[TiO(OH)4]²⁻(aq) + C4H6O6(aq) ⇌ [Ti(C4H3O6)(OH)3(H2O)]²⁻(aq) + H2O (ligand, in any protonation state: L-tartrate) was studied in ωB97M-V/SMD//B3LYP-D4 with 12 explicit outer waters (remark: not checked against measurements, and ωB97M-V/SMD's mean absolute error on binding constants is 1.8 log units), where its log10 of the equilibrium constant at 25 °C equals 19.2 and its standard Gibbs energy of reaction at 25 °C equals -109.4 kJ/mol. MoO2Cl2 adsorbed on a full inhibitor layer of aniline (bound by aniline → C6H6N* + H*; 1.4 per nm²) on dried amorphous SiO2, with strained, exposed Si and 1.4 free OH per nm² (1.45 nm² cell, gas at 10 Pa) was studied in transition-state theory on r2SCAN+rVV10 (remark: not checked against measurements; one patch of a glass that a learned potential made; the slab has a lower form; with estimated vibrations), where its log10 of the equilibrium fractional coverage by the intact molecule, ignoring reactions (400 °C) equals -8.8. Within r²SCAN, H interstitial defect in a low-density amorphous InGaZnO4 network (5.24 g cm⁻³) (168-atom model no. 8) (remark: a learned potential made the glass; the activation energy is too high, to judge by measurements) is found to have a long-range migration barrier from the deepest site (charge +1) of 1.61 eV. Within ωB97M-V/SMD//B3LYP-D4, the aqueous cleavage of the Si-O bond of Si(CH3)3-OSiH3 (a cluster model of a low-k organosilicate) by acetic acid (3 further explicit waters, etchant at 1 mol/L, associative path) (remark: this method missed its lab check) is found to have an electronic energy of the reactant complex relative to the separated reactants of -33.2 kJ/mol, an electronic energy of the first transition state relative to the separated reactants (Si-O forms) of 53.4 kJ/mol, an electronic energy of the intermediate relative to the separated reactants (adduct) of 50.9 kJ/mol, an electronic energy of the second transition state relative to the separated reactants (Si-O breaks and H transfer) of 49.7 kJ/mol and an electronic energy of the product complex relative to the separated reactants of -9.0 kJ/mol. the polar Pca2₁ phase of Hf0.5Zr0.5O2 with 6.25 cat.% Ce ((111) layer strained biaxially by +1%, random alloy modelled by a single Hf15Zr15Ce2O64 SQS, no domain walls, long axis as 1 and polarization direction as 3, fluorite taken as the nonpolar reference) was studied in LDA (remark: not checked against measurements), where its elastic constant C44 equals 85 GPa, its elastic constant C55 equals 84 GPa and its elastic constant C66 equals 122 GPa. a Se vacancy near the interface of amorphous HfO2 on monolayer WSe2 (d = 1.6 Å from interface 1 into ML WSe2) was studied in r2SCAN+rVV10 (remark: one site in one model; shallow levels aren't counted), where its stable charge with the Fermi level at the VBM of monolayer WSe2 equals 0.00 e and its stable charge with the Fermi level at the CBM of monolayer WSe2 equals -1 e. Within HSE06, F on O's site in amorphous In-Ga-Zn oxide (In:Ga:Zn = 5:1:3) (at an O site originally bonded to Ga at 1.92 Å, Zn at 2.14 Å, In at 2.26 Å, In at 2.28 Å) (remark: a learned potential made the glass; not checked against measurements; one site in one model) is found to have a transition level below conduction band (+1/-1) of -0.75 eV. Within r2SCAN-D4//ωB97X-D3(BJ), the gas-phase ion-pair dissociation e⁻ + InBr3(C2H4) → InBr2(C2H4)⁺ + Br⁻ + e⁻ (remark: not checked against measurements) is found to have a thermochemical threshold energy at 0 K of 7.08 eV.